Simulation summary

With r²SCAN, we obtain for interstitial In near the interface of amorphous Al2O3 on amorphous InGaZn4O7 (4.7 Å into the amorphous InGaZn4O7 from interface 2, bonded to 5 O at charge +3) (remark: one site in one model; shallow levels aren't counted; includes a wider rearrangement of the stack; the defect moves or rebonds away from this site) a stable defect charge from VBM to CBM of amorphous InGaZn4O7 of 3 e.
Calculations on In_i point defect near the interface of a-HfO2 on a-InGaZn4O7 (1.6 Å into the amorphous InGaZn4O7 from interface 1, bonded to 5 O at charge +3) with HISS (remark: one site in one model; shallow levels aren't counted; includes a wider rearrangement of the stack) yield a stable defect charge from VBM to CBM of amorphous InGaZn4O7 of 3 e.